rhombohedral AlGaPSb (R3m) ((0001) plane strained biaxially by +1%) was studied in DFT-PBE, where its lowest optical phonon frequency at Γ (imaginary shown as negative) equals 70.61 cm-1.
Within DFT-PBE, monoclinic HfO8Si2Zr (Pm) is found to have a cell volume per atom of 11 Å³ per atom.
orthorhombic Br2Cd3Cl2F2 (Fmmm) (+2% [010] uniaxial strain) was studied in DFT-PBEsol, where its a equals 8.454 angstrom, its unit-cell parameter b equals 10.78 angstrom, its cell length c equals 11.20 angstrom, its D_calc equals 3.943 g/cm³, its average distance from each atom to its closest neighbor equals 2.364 angstrom and its minimum distance from F to its nearest neighbors equals 2.114 angstrom.
Within DFT-PBEsol, YAlO3 (R-3c) (remark: doubtful) is found to have a static k value of 56. In the lab, YAlO3 (phase not stated) shows a static permittivity of 16 (77 K, at 10 GHz).